| formula | symmetry | theory | remark | largest atomic moment [μB] | magnetisation [T] |
|---|---|---|---|---|---|
| BaRu2O7 | Ama2 | r2SCAN meta-GGA | the magnetic order is undecided | 0.97 | 0.17 |